Calculated properties

## zinc-blende CdTe (F-43m)
HSE results
calculated VBM–CBM gap: 1.51 eV
experiment: band gap = 1.47 eV (300 K)

## LaAg₂GeSi (I4mm, #107), +1.2% biaxial strain in the (001) plane
GGA-PBEsol results
calculated VBM–CBM gap: 0.00 eV

## Rh₃CoGa₂ intermetallic (P-3m1, #164)
vdW-DF2 results
calculated VBM–CBM gap: 0.00 eV

## KB3S5 (P1), +2.4% uniaxial strain along [010], other dimensions held
DD-PBE0 results
calculated VBM–CBM gap: 4.46 eV

## V₂CPb (P6₃/mmc, #194)
HSE results
calculated VBM–CBM gap: 0.00 eV

## CaLaCoCu intermetallic (Amm2, #38), on the lattice of CaLaIrCu
HSE results
calculated VBM–CBM gap: 0.00 eV

## SrH2S2 (P-3m1)
HSE06+D3(BJ) results
calculated VBM–CBM gap: 4.42 eV

## Cu₂Sc₂STe₃ (C2, #5), +1.5% biaxial strain in the (100) plane
HSE results
calculated VBM–CBM gap: 0.50 eV

## silver gold aluminum selenide AgAuAl₂Se₄ (I-4, #82), on the lattice of AgAuGa2Se4
HSE results
calculated VBM–CBM gap: 1.64 eV

## AuRh (P-6m2)
HISS results
calculated VBM–CBM gap: 0.00 eV

## La3YSc4Sb4 (I4mm), +1.8% shear strain between [001] and [100]
HISS results
calculated VBM–CBM gap: 0.00 eV

## SrCaZnGa intermetallic (F-43m, #216), on the lattice of SrCaMgGa
HSEsol results
calculated VBM–CBM gap: 0.00 eV